polar Pca2₁ phase of Hf<sub>0.5</sub>Zr<sub>0.5</sub>O<sub>2</sub> with 6.25 cat.% Ba and 12.5 cat.% Ta, cell and ions relaxed to zero stress, single Hf<sub>13</sub>Zr<sub>13</sub>Ta<sub>4</sub>Ba<sub>2</sub>O<sub>64</sub> SQS cell, single-domain state, 1 along the long axis, 3 along P measured from the fluorite phase by DFT-HSE06 (remark: not checked against measurements) => C11 228 GPa, C22 339 GPa, C33 311 GPa, C23 98 GPa, C13 46 GPa, C12 83 GPa
SrTiO<sub>3</sub> (perovskite, 8 f.u. cell, 4 Ca in place of Sr), one quasi-random cell, (001) film clamped to the lattice of LaNiO3, space group Pm, pseudocubic axes a ≤ b by PBEsol on r²SCAN+rVV10 geometries (remark: this method missed its lab check; for one orientation of the dopants) => aa component of the electronic dielectric tensor 6.16, ε<sub>∞</sub> (E ∥ b) 6.20, ε^∞_cc 5.67
near-interface Ge vacancy in a pseudomorphic Si<sub>0.5</sub>Ge<sub>0.5</sub>/Si(001) heterostructure, 3.5 Å into the Si0.5Ge0.5 from interface 1, at a site bonded to 2 Ge + 2 Si, Fermi level at the VBM of Si0.5Ge0.5, against Ge by DFT-r2SCAN (remark: one site in one model; not checked against measurements) => defect formation energy E<sub>f</sub> for q = -1 3.19 eV, defect formation energy E<sub>f</sub> for q = -2 3.39 eV
polar o-ZrO<sub>2</sub> with 6.25% of the cations replaced by Al and 1.56% of the O sites left vacant as compensation, biaxially strained (-1%) (111) film, one Zr<sub>30</sub>Al<sub>2</sub>O<sub>63</sub> special quasi-random supercell, monodomain state, direction 1 the long axis and direction 3 the polar axis, with P measured from fluorite by r²SCAN+rVV10 (remark: the polar phase is strongly distorted) => clamped-ion elastic stiffness constant c33 451 GPa
an antiparallel bilayer of SnSe2 midway between AbC AcB and AbC BaC stacking, under a vertical pressure of 1 GPa, sites lettered from the bottom, anions in capitals by optB86b-vdW (remark: not checked against measurements; sensitive to the choice of valence shells) => enthalpy difference ΔH with respect to the AbC AcB stacking order 37.82 meV per unit cell, vertical distance between the nearest atomic planes of adjacent layers 2.887 angstrom
amorphous SiO2 with 4.1 OH per nm², etch step (*O)3SiF + NH3(g) → (*O)2SiF(NH2) + *OH (NH3 breaking the Si-O back bond), at the Si that starts bonded to F at 1.58, O at 1.60, O at 1.61 and O at 1.63 Å, whose 1.61 Å bond breaks, 1.45 nm² cell by HSE06-D3(BJ)//r²SCAN+rVV10 with a ωB97M-V cluster correction (remark: not checked against measurements; one patch of a glass that a learned potential made; one site of one small amorphous model; the reference surface relaxed to a lower form; the surface is metastable, as it has a lower form) => reactant adsorption energy (negative if bound) -0.66 eV, energy change on forming the product from the separated reactants -0.68 eV
the aqueous equilibrium [Ti(OH)4(H2O)2] + C2H4O2 ⇌ [Ti(C2H3O2)(OH)3(H2O)] + 2 H2O, ligand, in any protonation state: acetate by ωB97M-V/SMD//B3LYP-D4 with 12 explicit outer waters plus a DLPNO-CCSD(T) correction found without them (remark: not checked against measurements, and ωB97M-V/SMD's mean absolute error on binding constants is 1.8 log units) => log10(K<sub>eq</sub>) at T = 25 °C 6.8
bare Pt(111), one impact of a neutral 14.3 eV Xe atom, incident at 45° from the normal, on a line that passes 0.97 Å from Pt at the top and 1.34 Å from Pt at the top, slab at 0 K, depths below the host's highest atom, negative above it by r²SCAN molecular dynamics (remark: one trajectory, not a mean) => instantaneous projectile kinetic energy (t = 1.3 fs) 14.36 eV, instantaneous projectile kinetic energy (t = 16.5 fs) 14.40 eV, instantaneous projectile kinetic energy (t = 30.6 fs) 14.42 eV, instantaneous projectile kinetic energy (t = 44.7 fs) 14.32 eV, instantaneous projectile kinetic energy (t = 59 fs) 13.70 eV, instantaneous projectile kinetic energy (t = 73.8 fs) 12.11 eV
gas-phase DEA reaction HCOF + e⁻ → HCO⁻ + F by CCSD(T)//ωB97X-D3(BJ) (remark: not checked against measurements) => 0 K thermochemical threshold energy 4.80 eV
(2×2)-O_hcp/Ru(0001) at θ_O = 0.25, F atom (bonded to Ta, and to Ru of the surface) of intact adsorbed TaF5, surface coverage 0.99 nm⁻² by r²SCAN on r²SCAN+rVV10 geometries => ground-state partial charge on F from Bader analysis -0.71 e, final-state partial charge on F from Bader analysis, including the charge of the core hole -0.03 e, adsorbate's uptake of Bader electrons in response to core ionisation (overstates the charge transfer) 0.36
diamond cubic Si in Fd-3m, C on Si's site next to interstitial Co, charge 0, spin 1/2, about C2v symmetry, nucleus: Si with 4 Si at 2.36 to 2.44 Å, 4.7 Å from the atom with the most spin, mean of 2 alike by DFT-HSE06 => local spin population from Voronoi analysis -0.002 electrons, integrated s spin density inside the atomic PAW sphere -0.001 electrons
Ca2Ir2Si in C2/c, r2SCAN structure, axes b < c < a by HSE06 + Boltzmann transport with a constant mean free path (remark: the same calculation in r2SCAN missed its lab check; so anisotropic that a polycrystal's value can lie far from the mean) => apparent Hall density at T = 295 K based on the magnitude of the average R<sub>H</sub> 2.25 ×10²² cm⁻³, μ<sub>H</sub>(295 K) per nm of mean free path 0.636 cm² V⁻¹ s⁻¹
Si(001)–SiO<sub>2</sub> interface model 4, Si atom (bonded to 3 O at 1.62 to 1.64 Å and 1 Si at 2.36 Å; 1.1 Å into the amorphous SiO2 from the interface) in a stack by DFT-HSE06 (remark: one small model of the interface) => q_Si (IAO, ground state) 1.47 e
InMe3 adsorbed on Ir(111), with a quarter layer of O in fcc hollows (2×2), coverage 0.98 per nm², intact by vdW-DF2 (remark: not checked against measurements; at best metastable, as a reacted form is lower in r2SCAN+rVV10) => adsorbate binding energy E<sub>b</sub> (more negative = stronger binding) -0.71 eV
dissociative electron ionisation of an isolated IrHCl3 molecule giving neutral IrHCl2, Cl⁺ and 2 outgoing electrons by B2GP-PLYP-D3(BJ)//ωB97X-D3(BJ) (remark: not checked against measurements) => 0 K thermochemical threshold energy 15.33 eV
TiBr4 adsorbed on bare TiN(100), coverage 0.86 per nm², intact by r²SCAN+rVV10 => E<sub>def</sub>(surface) 0.96 eV, ΔE<sub>def</sub> of the adsorbate 2.95 eV, interaction term of the adsorption energy, with adsorbate and surface in their deformed geometries -8.25 eV, dispersion component of the adsorption energy from the nonlocal correlation functional -0.78 eV, zero-point energy change upon adsorption (ΔZPE) 0.02 eV, highest harmonic wavenumber of the adsorbate 568 cm-1